Computed values

Within r2SCAN+rVV10//rev-vdW-DF2, the reaction Ir(MeCp)(chd)* → Ir(cyclo[C(CH2)CHCHCHCH])(chd)* + H* on Ir(211) precovered with 7.7 O per nm² (1.82 nm² cell, chd: 1,3-cyclohexadiene) (remark: the same calculation in rev-vdW-DF2 missed its lab check on clean surfaces' barriers; an adsorbate's ring lies on the surface, and has nearly left its metal; an adsorbed state may be short-lived) is found to have an intrinsic activation energy of the surface step, from the adsorbed reactant of 0.87 eV.